Computed values

With LDA, we obtain for Co2AgCu3Al2 (R3m) a N(E) within ~0.2 eV of EF of 0.728 states/eV per atom, a spin polarization around the Fermi energy of -6.77 % and a maximum site-projected spin moment of 0.271 Bohr magnetons.
With r2SCAN, we obtain for Ta3Sn (Pm-3n) a N(E) within ~0.2 eV of EF of 1.095 states/eV per atom.
Calculations on Ti2MoNi (Fm-3m) with WC yield a N(E) within ~0.2 eV of EF of 0.533 states/eV per atom and a mean Fermi velocity ⟨vF⟩ of 3.384 10⁵ m/s.
With LDA, we obtain for Ca2LaPt2PdGe3 (Amm2) a N(E) within ~0.2 eV of EF of 0.519 states/eV per atom.
With HSE12s, we obtain for Sc₄ZrCd₅ (#123) (fixed Sc₄ZrZn₅ cell) a N(E) within ~0.2 eV of EF of 0.593 states/eV per atom.
Calculations on TaPtSe₃Te (#8) with rev-vdW-DF2 yield a N(E) within ~0.2 eV of EF of 0.574 states/eV per atom.
With BEEF-vdW, we obtain for FePdS₂ (#187) (at a pressure of 16 GPa) a N(E) within ~0.2 eV of EF of 0.762 states/eV per atom and a mean Fermi velocity ⟨vF⟩ of 3.017 10⁵ m/s.
With LDA (VWN), we obtain for L21 TiFe₂Al a N(E) within ~0.2 eV of EF of 1.014 states/eV per atom, a mean Fermi velocity ⟨vF⟩ of 2.155 10⁵ m/s, a spin polarization around the Fermi energy of -53.73 % and a maximum site-projected spin moment of 0.472 Bohr magnetons.